* AlMoRu<sub>2</sub> (space group P4/mmm): DFT (PBEsol) (remark: without LO-TO splitting) highest optical phonon frequency at Γ 351 cm⁻¹
* Ca<sub>3</sub>Ir<sub>4</sub>Sn<sub>4</sub> (space group I-43m): SevenNet-l3i5 (machine-learned potential) (remark: without LO-TO splitting) highest optical phonon frequency at Γ 243 cm⁻¹
* Ru2CoNiGe4 (space group Cm): PET-OMat-S (machine-learned potential) (remark: without LO-TO splitting) highest optical phonon frequency at Γ 296 cm⁻¹
* HfN<sub>4</sub>TiV<sub>2</sub> (space group R3m): MACE-MPA-0 (machine-learned potential) (remark: without LO-TO splitting) highest optical phonon frequency at Γ 547 cm⁻¹
* NTiZr (space group C2/m): PET-OMat-S (machine-learned potential) (remark: without LO-TO splitting) highest optical phonon frequency at Γ 548 cm⁻¹
* CuZrP2 (space group P4/nmm): DFT (PBEsol) (remark: without LO-TO splitting) highest optical phonon frequency at Γ 360 cm⁻¹
* AlCo<sub>3</sub>Sc<sub>2</sub> (space group P6<sub>3</sub>/mmc): MACE-MPA-0 (machine-learned potential) (remark: without LO-TO splitting) highest optical phonon frequency at Γ 363 cm⁻¹
* CdHgZn2Te4 (space group Cm): PET-OMat-S (machine-learned potential) (remark: without LO-TO splitting) highest optical phonon frequency at Γ 164 cm⁻¹
* MnVSb2O8 (space group Cmmm): DFT (PBEsol) (remark: without LO-TO splitting) highest optical phonon frequency at Γ 606 cm⁻¹
* F<sub>4</sub>In<sub>2</sub>Pb (space group I4/mmm): rVV10 (remark: without LO-TO splitting) highest optical phonon frequency at Γ 317 cm⁻¹
* Cd3Zn2S3Te2 (space group I-4m2): DFT (PBEsol) (remark: without LO-TO splitting) highest optical phonon frequency at Γ 279 cm⁻¹
* Ca<sub>2</sub>RaSb<sub>2</sub> (space group P-3m1): N12 (remark: without LO-TO splitting) highest optical phonon frequency at Γ 171 cm⁻¹